Computed values

crystal	symmetry	system	functional	remark	result
Rb$_{3}$As$_{2}$	C2/c	neutral Li interstitial ($\mathrm{Li_{i}}$), 30 atoms per supercell	DFT (r2SCAN)	-	density of states within about 0.4 eV of the Fermi energy 0.760 states/eV per atom
MgZrPtPd	F$\bar{4}$3m	-	DFT (LDA)	-	density of states within about 0.2 eV of the Fermi energy 0.627 states/eV per atom; Fermi velocity averaged over the Fermi surface 5.405 10⁵ m/s
cubic BAs	F-43m	(110) surface, 22.0 Å film	DFT (LDA)	-	electron affinity 5.1 eV
TiMn$_{2}$Co$_{6}$As$_{6}$	R$\bar{3}$	-	DFT (PBEsol)	-	net magnetic moment μ 0.4 Bohr magnetons per atom
Li$_{2}$BaSiTe$_{4}$	I$\bar{4}$2m	(100) surface, 7.5-Å-thick slab	DFT (r2SCAN)	-	ionization potential (IP) 5.8 eV
lanthanum cobalt oxyphosphide	P4/nmm	(100) surface, 3.9-Å-thick slab	DFT (PBEsol)	-	work function Φ 4.0 eV
AcTlSe$_{2}$	R$\bar{3}$m	-	hybrid DFT (HSE06)	-	calculated E$_{gap}$ 2.5 eV
L10 VRh	-	(101) surface, 6.5-Å-thick slab	WC	-	calculated E$_{gap}$ 0.0 eV
PtCu$_{4}$Ga	P$\bar{3}$m1	(11$\bar{2}$0) surface, 4.1-Å-thick slab	optB88-vdW	-	work function Φ 4.7 eV
TaCr2	Fd-3m	Ir substituting for Cr, 1 in 16	DFT (r2SCAN)	-	substitution energy -0.9 eV
Zr4InC2S	P-6m2	neutral C interstitial, 32-atom cell, from the pure elements	DFT (r2SCAN)	-	ΔE$_{f}$ 2.4 eV
RuIr$_{2}$Co	P4/mmm	(110) surface, 5.7-Å-thick slab	DFT (PBEsol)	-	surface energy σ 3.4 J m-2
Ta$_{9}$Pd$_{25}$Si$_{2}$	Cm	close dopant pair	DFT (PBEsol)	-	density of states within about 0.4 eV of the Fermi energy 0.489 states/eV per atom
Pt$_{3}$Sn	P6$_{3}$/mmc	(10$\bar{1}$0) surface, 9.8-Å-thick slab	PET-MAD-S 1.6 (machine-learned potential)	-	surface energy σ 1.3 J m-2
disodium tellurite	P2$_{1}$/c	N-for-O substitution ($\mathrm{N_{O}}$) (site 3 of 3), substituted fraction x = 1/24	r²SCAN+rVV10	-	net spin magnetic moment per cell 1 μ_B; maximum atom-resolved spin moment 0.657 μ_B
Pd12Ag3Cu	P4/mmm	neutral Pd vacancy (site 3 of 5), 32-atom cell, from the pure elements	DFT (r2SCAN)	-	ΔE$_{f}$ 1.2 eV
Hf4ZrC5	I4/mmm	-	r²SCAN+SOC	-	density of states within about 0.2 eV of the Fermi energy 0.113 states/eV per atom
Ce$_{2}$O$_{2}$S	P$\bar{3}$m1	(11$\bar{2}$0) surface, 7.8-Å-thick slab	DFT (PBEsol)	-	work function Φ 2.1 eV
ordered Hf$_{0.75}$Zr$_{0.25}$O$_{2}$	Amm2	neutral O vacancy ($\mathrm{V_{O}}$) (site 4 of 6), supercell size: 24 atoms, reference: pure elements	hybrid DFT (HSE06)	doubtful	ΔE$_{f}$ 6.3 eV
Hf5GaSb3	P63/mcm	Pb substituting for Sb, 1 in 12	DFT (r2SCAN)	-	substitution energy 0.8 eV
Ni$_{5}$Al$_{3}$	Cmmm	-	DFT (LDA)	-	density of states within about 0.4 eV of the Fermi energy 0.435 states/eV per atom
BaMnS$_{2}$O$_{8}$	R$\bar{3}$	H-for-O substitution ($\mathrm{H_{O}}$) (3-fold site), substituted fraction x = 1/32	DFT (PBEsol)	-	net spin magnetic moment per cell 19 μ_B; maximum atom-resolved spin moment 4.344 μ_B
CaMgS2O8	P-3m1	-	DD-r²SCANH	-	calculated E$_{gap}$ 10.3 eV
Co$_{2}$PtNiCu$_{4}$	P3m1	(11$\bar{2}$0) surface, 5.1-Å-thick slab	optB88-vdW	-	calculated E$_{gap}$ 0.0 eV